Calculated properties

Within r2SCAN+rVV10, interstitial Ag in ZnTe [F-43m] (remark: the guest may have taken a host atom's site) is found to have an Ag–Zn nearest-neighbour bond length for charge -1 of 2.66 Å.